Computed values

| compound | symmetry | system | method | result |
|---|---|---|---|---|
| Ca3IrZn2 | Pnma | (102) surface | DFT-r2SCAN | surface energy 0.6 J m⁻² |
| NiZr12Sn3O32 | I-42m | spin polarisation off | DFT-r2SCAN | volume per atom 11 Å^3/atom |
| Cu2MgO4 | I41/amd | - | DFT-r2SCAN | heat of formation -1.2 eV atom⁻¹ |
| Mg2In5 | C2/c | (201) surface | DFT-r2SCAN | work function 3.8 eV |